Calculated properties

Task: estimate the HSE06+D3 result for MgCaAsCl (R$\bar{3}$m) (under 3 GPa pressure).
Answer: mean atomic volume 22.6 Å³ per atom

Q: What does rVV10 give for Nb2Se3Te (P-6m2)?
A: The c$_{33}$ is 48.30 GPa, the c$_{44}$ is 5.17 GPa and the Voigt-Reuss-Hill Poisson ratio ν$_{VRH}$ is 0.354.

Task: estimate the LDA+U result for ordered Mg$_{0.5}$Cd$_{0.5}$S (I$\bar{4}$2d).
Answer: low-frequency dielectric constant 7.8

Q: What does r2SCAN meta-GGA give for Ga$_{2}$MgSe$_{3}$Te (P1) (uniaxial [010] strain of +1.5%)?
A: The longest Se–neighbour distance in the first coordination sphere is 2.605 Å and the average lateral strain is -0.469 %.